DFT results

HSE06 gives BaCuGaP2 [Cmc21] an enthalpy of formation of -0.73 eV/atom.

r2SCAN gives SrAlO2F [#20] an enthalpy of formation of -3.50 eV/atom.

r2SCAN predicts that NaTl3Lu2Mn2Sc2S10 [#156] has an enthalpy of formation of -1.61 eV/atom.

HSE06 gives Y2NiSiO6 [#14] an enthalpy of formation of -3.03 eV/atom.

r2SCAN gives iron dioxide [#60] an enthalpy of formation of -1.38 eV/atom.

r2SCAN gives NiCoSe4 [#10] an enthalpy of formation of -0.32 eV/atom.

r2SCAN+rVV10 predicts that SnMoO3 [#14] has an enthalpy of formation of -1.83 eV/atom.

r2SCAN+rVV10 predicts that YBi2SbTe6 [#12] has an enthalpy of formation of -0.57 eV/atom.

r2SCAN+rVV10 gives Pt3Se2 [#164] an enthalpy of formation of 0.25 eV/atom.

r2SCAN predicts that Pt3CuIn2 [#191] has an enthalpy of formation of -0.30 eV/atom.

r2SCAN gives LaY2PdAl3Si2 [Amm2] an enthalpy of formation of -0.80 eV/atom.

r2SCAN gives Lu2MoO5 [C2/m] an enthalpy of formation of -3.18 eV/atom.

r2SCAN gives CoGaGe2 [#166] an enthalpy of formation of -0.04 eV/atom.

r2SCAN predicts that AlSnF7 [#20] has an enthalpy of formation of -3.06 eV/atom.

vdW-DF3-opt2 predicts that Bi2HgB8N8 [#166] has an enthalpy of formation of -1.06 eV/atom.

r2SCAN+rVV10 predicts that Sc2SiSe5 [#44] has an enthalpy of formation of -1.38 eV/atom.